compound	space group	method	electron effective mass m* [mₑ]
CsGaSe2-mC16	C2/c	r2SCAN+rVV10, without spin-orbit coupling, over all directions	0.74